Calculated properties

compound & space group & case & method & density of states within about 0.2 eV of the Fermi level [states/eV per atom] \\
\hline
Li$_{2}$Hg$_{2}$PSb & R3m, No. 160 & -1.5% strain along [1$\bar{1}$00], no Poisson relaxation & OFR2 & 0.080 \\